Simulation summary

Q: What does r²SCAN give for the Y₃NiIn₂Ga₃(10-10) surface (P-62m) (18.4 Å thick layer)?
A: The surface energy per unit area is 0.97 J/m².

Q: What does GGA-PBEsol give for the point defect Ga_Al in CdAlAsSe (R3m) (site fraction 1/7)?
A: The ΔE_sub is 0.37 eV.

Task: estimate the LDA result for the point defect Pb_In in InFeF₃ (Pm-3m) (site fraction 1/8).
Answer: mean density of states in a window of roughly ±0.4 eV centred on EF 0.724 states/eV per atom, spin polarization ratio near the Fermi energy -99.42 %, net spin magnetic moment per cell 31 Bohr magnetons and maximum spin magnetic moment on a single atom 3.547 Bohr magnetons

Task: estimate the PET-MAD-S 1.6 (machine-learned potential) result for LaAuPt₂ (Cmcm).
Answer: Debye temperature from elastic constants 160.7 K

Q: What does LDA give for a (110)-oriented surface of LiCl (lithium chloride) (P4₂/mnm) (11.6 Å thick layer) (remark: doubtful: it includes the strain energy of another functional's geometry)?
A: The surface energy per unit area is 0.60 J/m².

Task: estimate the HSE result for the Y₂ZnSn(001) surface (P2₁/m) (7.9 Å thick layer).
Answer: theoretical band gap 0.00 eV

Q: What does HSE06+D3 give for Bi₂Sb₄SeTe₈ (Cm)?
A: The a-axis lattice constant is 22.22 Å, the b is 4.275 Å, the c is 11.40 Å, the ρ is 6.831 g/cc, the average nearest-neighbor distance is 2.972 Å and the lattice angle β of the conventional cell is 115.8 deg.

Q: What does r²SCAN give for Ti5As2S (Pbam)?
A: The mean density of states in a window of roughly ±0.4 eV centred on EF is 0.686 states/eV per atom.

Q: What does LDA give for the PdAuAgCu(110) surface (P4mm) (8.1 Å thick layer)?
A: The theoretical band gap is 0.00 eV.

Q: What does GGA-PBEsol give for the AuIn₂(311) surface (Fm-3m) (9.9 Å thick layer)?
A: The electron work function is 4.34 eV.

Q: What does r²SCAN give for the point defect W_Mo in Chevrel-phase Mo₃Se₄ (site fraction 1/12)?
A: The ΔE_sub is 0.46 eV.

Q: What does GGA-PBEsol give for the La₃RhIn₃Sn₂(10-10) surface (P-62m) (19.9 Å thick layer)?
A: The mean density of states in a window of roughly ±0.2 eV centred on EF is 0.531 states/eV per atom.